| formula | symmetry | functional | remark | result |
|---|---|---|---|---|
| ordered Ni₃Ga₁.₅Al₀.₅ | P2₁/m | r2SCAN | - | product of resistivity and electron mean free path along the least favourable axis 13.9 ×10⁻¹⁶ Ω m² |
| La₃YCu₄ | P4/mmm | r2SCAN | - | number of electrons in occupied 5d states per La atom 2.4; mean energy of the filled lanthanum 5d states measured from the Fermi level -1.88 eV; number of electrons in occupied 4f states per La atom 0.2; mean energy of the filled lanthanum 4f states measured from the Fermi level -1.42 eV; number of electrons in occupied 4d states per Y atom 2.2; mean energy of the filled yttrium 4d states measured from the Fermi level -1.98 eV |
| YbAg₃Cl₆ | P-1 | r2SCAN+rVV10 | - | E_above_hull 4 meV atom⁻¹; cohesive energy per atom 3.32 eV/atom; ρ 4.88 g/cm3; E_form (SOC) -1.366 eV/atom |
| AgMgSn₂Te₄ | P2/m | r2SCAN+rVV10 | - | bandwidth of hyperbolic dispersion 0.00 eV; average interband ε₂ between 800 and 2500 nm 12 |
| ordered Ba₀.₅Ca₀.₅Mg₅ | Pmmm | r2SCAN | - | lightness in the CIE L*a*b* color space 89; redness (a*) 1; b* value 1; CIE 1976 a,b chroma 1 |
| YPdSb₂ | P4/nmm | r2SCAN | - | imaginary part of the interband dielectric function at 0.5 eV 97; imaginary part of the interband dielectric function at 0.75 eV 48; imaginary part of the interband dielectric function at 1 eV 33; imaginary part of the interband dielectric function at 1.25 eV 24; imaginary part of the interband dielectric function at 1.5 eV 15; imaginary part of the interband dielectric function at 2 eV 9.2 |
| C₁₄H₈F₆N₂ | P2₁/c | r2SCAN + spin-orbit coupling | - | r2SCAN E_g w/ SOC 2.09 eV |
| ScNbMn₄ | R3m | r2SCAN | - | abs(C_Q) for Nb 18.9 MHz; highest Nb NQR frequency 3.14 MHz |
| LiLa₂US₆ | P2₁/c | r2SCAN shifted to the HSE06 gap | - | direct-transition absorption onset at α = 1 × 10⁴ cm⁻¹ 3.43 eV; theoretical E_onset − E_g 0.71 eV; direct-transition absorption onset at α = 10 × 10⁴ cm⁻¹ 3.73 eV; absorption coefficient at 589 nm from direct transitions 0.00 per μm; photovoltaic efficiency limit of a 0.5 μm film from direct optical transitions 2.5 % |
| Na₃In₃GeO₈ | R-3m | r2SCAN shifted to the HSE06 gap | - | refractive index at 589 nm (E ⊥ c) 1.88; refractive index n in the crystallographic c direction at λ = 589 nm 1.78 |
| Sc2MgIn | Fm-3m | r2SCAN | metallic, and in good metals electrons carry most of the heat | Wiedemann–Franz electronic thermal conductivity at 300 K 29 W/m·K; bulk/shear modulus ratio 2.18; longitudinal speed of sound 4.95 km s⁻¹; shear wave velocity 2.64 km s⁻¹; mean sound velocity v_m 2.95 km s⁻¹; Debye characteristic temperature 312 K; minimum lattice contribution to the thermal conductivity 0.72 W/m·K |
| C6H18ClN3O7S | P31c | r2SCAN+rVV10 shifted to the HSE06 gap | - | refractive index at 589 nm (E ⊥ c) 1.65; refractive index n in the crystallographic c direction at λ = 589 nm 1.64 |
| ordered Ba₀.₅Ca₀.₅Pd₂Sn | P-6m2 | r2SCAN | - | volume-normalised absorption cross-section of a small spherical particle in water over 400–700 nm 33 μm²/μm³; volume-normalised absorption cross-section of a small spherical particle in water over 700–1350 nm 6.0 μm²/μm³ |
| CoPaUS₄ | P-1 | r2SCAN shifted to the HSE06 gap | - | RI at 589 nm (21° from the c axis) 2.41; index of refraction at 589 nm along a principal axis tilted 42° from b 3.00; real part of the refractive index at 589 nm with the electric field 19° off the a axis 3.19 |
| Ag4Ga3 | R-3 | r2SCAN | - | volume 17.3 Å³ per atom |
| HfCoNiGa | F-43m | r2SCAN | - | number of electrons in occupied 5d states per Hf atom 3.3; mean energy of the filled hafnium 5d states measured from the Fermi level -3.01 eV; number of electrons in occupied 3d states per Co atom 7.8; mean energy of the filled cobalt 3d states measured from the Fermi level -2.46 eV; number of electrons in occupied 3d states per Ni atom 8.8; mean energy of the filled nickel 3d states measured from the Fermi level -2.68 eV |
| Mg₈PtSn₂ | Immm | r2SCAN | - | number of electrons in occupied 5d states per Pt atom 9.5; mean energy of the filled platinum 5d states measured from the Fermi level -3.58 eV; number of electrons in occupied 5s states per Sn atom 1.8; mean energy of the filled tin 5s states measured from the Fermi level -7.76 eV; number of electrons in occupied 5p states per Sn atom 4.4; mean energy of the filled tin 5p states measured from the Fermi level -2.89 eV |
| Ca₄Pd₃ | C2/c | r2SCAN | - | PDOS(E_F) of calcium 3d orbitals per eV per atom of Ca 0.36; PDOS(E_F) of palladium 4d orbitals per eV per atom of Pd 0.11 |
| La5TaN6 | C2/m | r2SCAN | - | elastic tensor component C46 -0.4 GPa |
| Zn₄MnTe₅ | P3m1 | r2SCAN+rVV10 | - | formation energy from the elements -0.53 eV/atom |
| RbGdSe₂ | P6₃/mmc | r2SCAN+rVV10 shifted to the HSE06 gap | - | refractive index n (λ → ∞) 2.29; clamped-ion dielectric permittivity ε(∞) 5.22; refractive index n (λ = 589 nm) 2.44; long-wavelength birefringence 0.112; optical anisotropy Δn (589 nm) 0.161; Abbe value 9.9 |
| Ca2RhAg | P4/mmm | r2SCAN | - | average QTAIM charge of Ca 1.30 e; average QTAIM charge of Rh -1.55 e; average QTAIM charge of Ag -1.06 e |
| EuHf(BO₃)₂ | R-3 | r2SCAN | - | number of electrons in occupied 5d states per Eu atom 0.7; occupied Eu 5d band center relative to the valence band maximum -7.23 eV; number of electrons in occupied 4f states per Eu atom 7.0; occupied Eu 4f band center relative to the valence band maximum -0.07 eV; number of electrons in occupied 5d states per Hf atom 1.7; occupied Hf 5d band center relative to the valence band maximum -8.07 eV |
| NbFeNiIr | Pmmm | r2SCAN | - | bulk modulus 232 GPa |
| Mn₄CoPt₁₅ | P4/mmm | r2SCAN | - | site-resolved magnetic moment (Co) 2.36 μB |
| Cs4RbK3Br8 | R-3m | r2SCAN+rVV10 | - | conduction-band density-of-states effective mass 0.38 m_0; effective density of states for electrons at T = 300 K 6e+18 per cm³; spacing of the two lowest CBs 0.55 eV; effective mass of a hole (m*_h) 3.7 m_0; hole DOS mass m_dh 6.2 m_0; effective DOS N_v (T = 300 K) 3.8e+20 per cm³ |
| NaZn(OH)3·3H2O | P-1 | HSE06 | - | theoretical band gap E_g 5.63 eV |
| AgTiVO5 | C2/c | r2SCAN | - | K 69.0 GPa |
| PdSn | P6₃/mmc | r2SCAN | - | wavelength of the reflectance dip 720 nm; reflectivity at the bottom of the spectral dip 58 % |
| Tl₂SnBr₆ | I4/m | r2SCAN+rVV10 | - | formation energy from the elements -0.90 eV/atom |
| Ta₂VMn₃ | P6₃/mmc | r2SCAN | - | V-site μ_spin magnitude (incl. SOC) 1.09 μB; Mn-site μ_spin magnitude (incl. SOC) 2.41 μB |
| ZnIn₂F₄ | I4/mmm | r2SCAN | - | ρ 5.25 g/cm3 |